At the mBEEF level, CaMg3 (space group P63/mmc) shows an enthalpy of formation of -0.03 eV/atom. According to PET-OMAD-S (machine-learned potential), ZrTaC2 (space group Pmmn, no. 59) has an enthalpy of formation of -0.87 eV/atom. At the PET-MAD-S 1.6 (machine-learned potential) level, Al3Cu2PtIr2 (space group Cmm2, no. 35) shows an enthalpy of formation of -0.55 eV/atom. According to DFT-r2SCAN, VSrNO2 (space group P4mm, no. 99) has an enthalpy of formation of -2.38 eV/atom.